Simulation summary

Crystal, Space group, System, Theory, Remark, Result
cubic yttrium oxide, "Ia-3, no. 206", "bismuth substituting for yttrium (Bi_{Y}), charge 0, on the Y site with 6 O at 2.28 Å, atom: Y with 6 O at 2.28 to 2.29 Å, 5.3 Å from the defect", HSE06 ΔSCF on r²SCAN geometries, "such values missed their lab check, which had only other elements", Y 3d binding energy shift with respect to the corresponding site in the pristine bulk -0.03 eV; Y 3d core-level binding energy shift relative to the average over Y sites in the perfect crystal 0.05 eV
reaction HfH(NH2)(Cp)* → HfH(Cp)* + NH2* on Hf/N-terminated HfN(100), -, -, harmonic transition-state theory on rev-vdW-DF2, this method missed its lab check on barriers, "log10 of the rate constant of the forward reaction in s⁻¹ at 200 °C -0.7; log10 of the rate constant of the forward reaction in s⁻¹ at 300 °C 1.6; log10 of the rate constant of the forward reaction in s⁻¹ at 400 °C 3.3; 300 °C reverse rate constant per site at unit coverages, log10(k/s⁻¹) 10.3"
F⁻-induced Zr–O bond scission in the ZrO2 model cluster Zr(OH)3-OZr(OH)3 in water, -, "2 extra explicit H2O, [etchant] = 1 M, incoming ligand coordinates to the metal first", LC-ωPBE-D3(BJ)/SMD//B3LYP-D4, "this method missed its lab check; the change with temperature is unreliable; the metal has fewer neighbors than in many solids, so may react far more easily than its film; the metal may hold too few waters; ωB97M-V's barriers on metals are below measured ones; forms with a further bridge, which can be much lower, were left out", per-bond log10 TST rate (rate in s⁻¹) for 1 M etchant at T = 80 °C 4.8
amorphous indium gallium zinc oxide with an atomic ratio of In:Ga:Zn = 1:1:2, -, "Zn atom (bonded to 4 O; 3.31 Å from the defect) at an O vacancy with one H 3.1 Å away (charge -1; as H on metal; the missing O was bonded to 1 In, 1 Ga and 2 Zn; the metals nearest to the vacant site are In at 1.7 Å, In at 2.1 Å, Zn at 2.2 Å, Ga at 2.7 Å and Zn at 3.2 Å)", HSE06 on r²SCAN geometries, "such values missed their lab check; a learned potential made the glass; metals trap two of the electrons, and in HSE06 such forms are almost never as stable as charge +1; includes a lasting rearrangement of the glass", ⁶⁷Zn C_Q 18.2 MHz